Calculated properties

Formula & Case & Theory & Remark & Energy of the Be_Rh–v_Rh pair above the most favourable Be configuration there [eV] \\
\hline
Be diffusing along the Rh(111)/TiN(111) CSL interface (Ti termination) & 16:13 coincidence cell, rotation angle 13.9°, TiN strained by -0.4% and -0.4% & GGA-PBEsol & the same calculation in r2SCAN missed its lab check; an idealized interface; metastable, as the host can rebuild around the defect & 1.51 \\